DFT results

r²SCAN predicts that Si: the Si(001) surface with 1 Al and 3 N added, structure d2ca65 has an energy from the start of -1.07 eV.